wurtzite ZnO(10-10), hydroxylated with 3.0 nm⁻² terminal OH, 3.0 nm⁻² bridging OH and 3.0 nm⁻² H2O, reaction O-H* + SiH2(NEt2)2 → O-SiH2(NEt2)* + HNEt2 (first ligand exchange), 1.34 nm² cell
functional: rev-vdW-DF2//r²SCAN+rVV10
remark: r2SCAN+rVV10 missed its lab check on barriers; a higher saddle may lie on the way; a lower path may exist; crowded by its periodic images; the by-product is still bonded
reverse barrier (largest rise from a minimum to a saddle): 0.12 eV

clean zb ZnS(110) slab, etch step *Zn + *SH + HCl(g) → *Zn-Cl + H2S(g) (HCl turning SH into H2S; once the site has reacted with 1 HCl), 1.22 nm² cell
functional: HSE06-D3(BJ)//r²SCAN+rVV10
remark: not checked against measurements; a barrierless path may exist; the product is barely a minimum
reverse barrier (from the adsorbed products): 0.03 eV

O monovacancy close to the am-SiO2/beta-Ga2O3(-201) heterointerface, 5.1 Å into the amorphous SiO2 from interface 1, total charge 0, reaction: Si-Si + a free H atom → Si• + H-Si, or a bridge of H
functional: r²SCAN+rVV10
remark: one path at one site in one model; not checked against measurements
reverse barrier: 1.28 eV

an N vacancy near the interface of SiO2 on GaN(1-100), 6.2 Å into the GaN from interface 1, total charge +1, reaction: the N vacancy + H2 → 2 H on its cations
functional: r2SCAN
remark: one path at one site in one model; not checked against measurements
reverse barrier: 1.97 eV